Simulation summary

| compound | case | method | remark | result |
|---|---|---|---|---|
| vacuum-separated ZrO2 (001) slab containing 6 cation planes and constructed from the nonpolar orthorhombic structure (space group Pbcn) | indexed with a = 5.0 Å, b = 5.6 Å, c = 5.2 Å, coverage of 1 H2O per 28 Å² on each surface | r2SCAN+rVV10 | not checked against measurements; the Pbcn crystal isn't quite a minimum; it may have no barrier to the lower form; sensitive to the arrangement of H; only metastable; the k-mesh can miss a band edge | electron affinity (mean of both faces) 1.89 eV |
| Ge(SiH3)3-SiH3 + NH4⁺/F⁻ (aqueous Ge–Si cleavage, SiGe cluster model) | 3 additional explicit water molecules, 1 M preassociated etchant, direct pathway without adduct formation | ωB97M-V/C-PCM//B3LYP-D4 | this method missed its lab check; a lower path may exist; ωB97M-V's barriers for Ge and SiGe are far above those from measured etch rates | Gibbs energy barrier at 25 °C (largest rise from the reactants or any minimum reached first) 196.8 kJ/mol; log10 of the Eyring rate per bond in s⁻¹ (25 °C, 1 mol/L of preassociated etchant) -21.7 |
| gas-phase dissociative ionization e⁻ + ScCl2(NEt2) → ScCl(NEt2) + Cl⁺ + 2 e⁻ | - | CCSD(T)//ωB97X-D3(BJ) | not checked against measurements | thermochemical threshold energy at 0 K 18.36 eV |
| Si/Ti co-substituted Pca2₁ ZrO2 (Si on 3.12% of cation sites, Ti on 3.12% of cation sites) | no applied stress, Zr30SiTiO64 quasirandom supercell (one configuration), homogeneous reversal via polar-spacer layer interchange | DFT-r2SCAN | not checked against measurements; the polar phase is strongly distorted | switching barrier 1.4 meV per formula unit; energy of the reversed state relative to the start, with the dopants left in place 0.1 meV per formula unit; spontaneous polarization (half the charge switched along c) 32.3 μC/cm² |
| wurtzite AlN | S_N–Zr_Al complex, charge -1, spin 1/2, about C1 symmetry, nucleus: Al with 4 N at 1.83 to 1.91 Å, 3.12 Å from the atom with the most spin | DD-PBE0 on HSE06 geometries | the ground state is unsure; the isotropic part lacks core polarization | isotropic ²⁷Al hyperfine coupling a 9.51 MHz; axial ²⁷Al hyperfine coupling b (A∥ = a + 2b) 1.02 MHz |
| CoCp2 adsorbed on hydroxylated monoclinic HfO2(001), with 7.6 bridging OH per nm² | undissociated, 0.95 molecules/nm² | rev-vdW-DF2//r2SCAN+rVV10 | not checked against measurements | adsorption energy (negative if bound) -0.57 eV |
| amorphous oxide with a metal composition of In:Ga:Zn = 10:1:1 | O atom (bonded to 2 In and 1 Ga at 1.85 to 2.24 Å), undefected host, quenched structure no. 5 | r2SCAN with semicore states | such values missed their lab check; a learned potential made the glass | quadrupole coupling C_Q of ¹⁷O -2.93 MHz |
| hydrogen interstitial (H_i) in amorphous In-Sc oxide with In:Sc = 5:1 | per-site values, averaged | DFT-r2SCAN | a learned potential made the glass; not checked against measurements; leaves out levels buried in the valence band, so may be too shallow; some of its traps are shallow in r2SCAN, and may ionise in a larger cell | filled Kohn-Sham defect level relative to the conduction band minimum (charge -1, as a hydroxyl beside two trapped electrons) -0.36 eV |